* W2Ru (P-3m1, #164): DFT (PBEsol) elastic constant C33 502.4 GPa, elastic constant C44 81.53 GPa, Poisson's ratio (Hill average) 0.385, longitudinal speed of sound in a polycrystal 4.926 km/s, transverse speed of sound in a polycrystal 2.133 km/s, elastic Debye temperature 290.5 K
* ZrTaSe2Te2 (P-3m1), at 0.5 GPa: r²SCAN+rVV10+SOC density of states within about 0.2 eV of the Fermi level 0.464 states/eV per atom
* Na3Tl3Ga2N6 (P-6): SevenNet-l3i5 (machine-learned potential) elastic constant C44 22.94 GPa, Poisson's ratio (Hill average) 0.315, longitudinal speed of sound in a polycrystal 3.657 km/s, transverse speed of sound in a polycrystal 1.902 km/s, elastic Debye temperature 250.5 K
* Al2SSe2 (I41md), -3.6% uniaxial strain along [110]: r2SCAN meta-GGA hole mass (harmonic mean over directions) 0.662 m_e, energy relative to the unstrained cell 1.484 meV/atom, uniaxial stress, positive in tension -0.456 GPa